crystal, symmetry, system, functional, remark, result
clean Ge(100)-p(2×2) buckled-dimer surface after addition of 0.8 HBr per nm², -, "recoil ejection of GeBr from the surface, outward momentum normal to the surface imparted to the entire GeBr moiety, attached via 3 Ge–Ge bonds with its Ge lying 2.23 Å beneath the topmost atom, 1.28 nm² simulation cell, 0 K", r2SCAN molecular dynamics, this method missed its lab check on differences between elements' cohesive energies; the threshold for a recoil of one of its atoms alone could be quite different, recoil ejection threshold 6.97 eV; threshold recoil energy / frozen-atom removal energy 1.39
rearranged amorphous Si3N4 with F and NH, -, "one impact of a neutral 25 eV Ne atom, normal incidence, aimed 0.1 Å from the highest Si atom, on a line passing 0.69 Å from an F 0.6 Å above the top and 0.10 Å from an Si 0.8 Å below the top, slab at 0 K, depths below the host's highest atom, negative above it", r2SCAN molecular dynamics, "one trajectory, not a mean; a learned potential made the glass", kinetic energy (KE) of the bombarding particle after 31.6 fs 5.15 eV; kinetic energy (KE) of the bombarding particle after 40.6 fs 5.43 eV; kinetic energy (KE) of the bombarding particle after 49.6 fs 4.89 eV; kinetic energy (KE) of the bombarding particle after 64.6 fs 0.65 eV; kinetic energy (KE) of the bombarding particle after 87.1 fs 0.82 eV
bare Mo(110), -, "band of the bend of SiH bonded to three Mo (the lower in wavenumber of 2 such; one mode per cell) at the reacting site after the step SiH3(NiPr2) → SiH3* + NiPr2*, 1.1 nm² cell", GGA-PBEsol, not checked against measurements; the product may have lower forms, IR intensity per cell with the field normal to the surface 1.5 km/mol
m-ZrO2, -, "Ni_Zr, charge 0, spin 1, about C1 symmetry, nucleus: O with 3 Zr at 2.03 to 2.18 Å, 4.52 Å from the atom with the most spin", r2SCAN on HSE06 geometries, "a lower, rearranged state exists; in a test radical the isotropic part was over 25% off the all-electron value", isotropic hyperfine parameter a for ¹⁷O -3.57 MHz; electron–nuclear dipolar coupling constant T for ¹⁷O (A∥ = A_iso + 2T) -3.40 MHz
ZnO, -, "Mg_Zn-Cu_Zn, charge +1, spin 1, about C1 symmetry, nucleus: Zn with 4 O at 1.95 to 2.04 Å, 3.31 Å from the atom with the most spin", PBEsol on HSE06 geometries, the isotropic part lacks core polarization, isotropic part of the zinc-67 hyperfine coupling -3.22 MHz; axial hyperfine parameter b(⁶⁷Zn) (where A∥ = a + 2b) -0.53 MHz
amorphous GeSe2, -, "reaction Se-Se + CH3OH → Se-OCH3 + H-Se of one molecule with one Se-Se bond, at one 2.35 Å bond picked as typical, with the attacked Se bonded to 1 Se and 1 Ge, and the leaving Se to 1 Se and 1 Ge at an angle of 97° to the bond", transition-state theory on r2SCAN+rVV10, not checked against measurements; a learned potential made the glass; no tunnelling or back reaction, "log₁₀(k_0/s⁻¹) at 25 °C, with the zero-point term absorbed into the prefactor k_0 13.5; log10 of the rate constant in s⁻¹ from the pre-reaction complex at 400 °C -6.7; log₁₀(k_0/s⁻¹) at 400 °C, with the zero-point term absorbed into the prefactor k_0 12.2; log10 of the rate constant in s⁻¹ from the pre-reaction complex at 900 °C 1.0; log₁₀(k_0/s⁻¹) at 900 °C, with the zero-point term absorbed into the prefactor k_0 11.8"
RuAl, Pm-3m, "Y migration by the vacancy mechanism, on Al's site, paired with a vacancy of Al", optB86b-vdW on r2SCAN geometries, not checked against measurements; a structure wasn't relaxed in its final electronic state; an upper bound; activation energies built on it missed their lab check, "migration energy for three-dimensional diffusion 3.32 eV; highest transition-state energy among the impurity hops, referenced to the ground-state impurity–vacancy complex 2.45 eV"
ordered Hf0.5Zr0.5O2, Pc, "Ga_Hf-C_O, polar orthorhombic phase, alternating Hf/Zr (001) layers, charge state -3, O site coordinated by 2 Hf (2.12–2.24 Å) and 2 Zr (2.15–2.26 Å)", r2SCAN meta-GGA, such values missed their lab check, "initial-state ΔE_B(O 1s) w.r.t. perfect crystal (one atom at r = 3.0 Å from defect center, higher-valued of 2 site types at this r) -0.26 eV; initial-state O 1s core-level binding energy shift relative to the pristine crystal for an atom 3.3 Å from the defect center -0.41 eV; initial-state O 1s core-level binding energy shift relative to the pristine crystal for an atom 3.5 Å from the defect center -0.52 eV; initial-state contribution to the O 1s XPS binding-energy shift from the pristine crystal, averaged over 2 atoms 3.6 Å from the defect centre -0.48 eV"
hexagonal La2O3, -, "Sr_La-F_O, charge +1, spin 1/2, on the O site with 6 La at a mean 2.73 Å, about C1 symmetry, nucleus: O with 4 La at 2.36 to 2.52 Å, 2.98 Å from the atom with the most spin", HSE06 hybrid DFT, "a lower, rearranged state exists", l = 1 component of the spin population in the atom's PAW sphere 0.045 electrons
amorphous SiO2 with 4.1 OH per nm², -, "reaction (O)2SiH(NMe2)* + H2O → (O)2SiH(OH)* + HNMe2 (co-reactant's ligand exchange; following O-H* + SiH(NMe2)3 → O-SiH(NMe2)2* + HNMe2 and then O-H* + O-SiH(NMe2)2* → (O)2SiH(NMe2)* + HNMe2; the grafted Si is bonded to two O of the surface), 1.45 nm² cell", transition-state theory on r2SCAN+rVV10, this method missed its lab check on barriers; one patch of a glass that a learned potential made, lg(r/s⁻¹) per vacant site for reaction from the gas phase at 100 °C and 1 Torr -0.2; lg(r/s⁻¹) per vacant site for reaction from the gas phase at 200 °C and 1 Torr 0.1; lg(r/s⁻¹) per vacant site for reaction from the gas phase at 300 °C and 1 Torr 0.3; lg(r/s⁻¹) per vacant site for reaction from the gas phase at 400 °C and 1 Torr 0.5; base-10 logarithm of the forward reaction rate constant (s⁻¹) from the adsorbed complex at 100 °C 3.6; base-10 logarithm of the forward reaction rate constant (s⁻¹) from the adsorbed complex at 200 °C 5.3
RC for the gas-phase protolysis Ti(CH3CH(CH3)O)4 + N2H4 → Ti(CH3CH(CH3)O)3(NH2NH) + CH3CH(CH3)OH, -, calculated as a singlet, ωB97X-D3(BJ), -, r(H–O) for the bond made in the reaction 2.11 angstrom; H-O MBO (bond formed on reaction) 0.03
wurtzite BeO, P63mc, "B_Be-B_Be, charge -2, atom: O with 1 B at 1.40 Å and 2 Be at 1.54 to 1.58 Å, 1.4 Å from the defect", r2SCAN ΔSCF, such values missed their lab check, O 1s XPS chemical shift relative to the defect-free host -2.10 eV; initial-state term of ΔE_B(O 1s) (defective minus perfect crystal) -2.01 eV; core-hole screening component of the oxygen 1s XPS chemical shift vs. the defect-free crystal -0.09 eV
aqueous reaction Cl2 + Si2H6 → SiH3Cl + SiH3Cl, -, "undissociated species, c = 1 mol/L, pure H2O as implicit solvent only", PBE0-D3(BJ)/SMD//B3LYP-D4, checked against only a few measurements, Gibbs free energy of reaction at 25 °C -344.1 kJ mol⁻¹
amorphous HfO2 on amorphous Al2O3, -, O atom (bonded to 4 Hf at 2.11 to 2.83 Å; 4.6 Å from the defect's centre; 5.9 Å into the amorphous HfO2 from the interface) at an O vacancy (charge +2; 5.1 Å into the amorphous HfO2 from the interface) in a stack, r2SCAN ΔSCF on HSE06 geometries, atoms' shifts narrowly missed their lab check; one small model of the interface; includes a wider rearrangement of the stack, O 1s core-level shift relative to the same atom in the defect-free structure 0.35 eV
rhombohedral LaAlO3, R-3c, "N_O, M_tot = 0 μ_B at q = +3, M_tot = 1 μ_B at q = +2, metastable state at q = +2", HISS, it has rearranged away from the named sites; one charge is never the lowest (negative U); such values missed their lab check, "E_opt (vertical), electron photoionization to the conduction band from charge +2 2.57 eV; vertical photoluminescence energy for hole capture at charge +2 3.59 eV"
"adsorption system of NO on hydroxylated In2O3(111) (bixbyite), 3.4 bridging OH nm^-2", -, molecularly adsorbed at 0.56 per nm², ωB97M-V//r2SCAN+rVV10, not checked against measurements, "energy of adsorption, negative when adsorption is favorable -0.23 eV"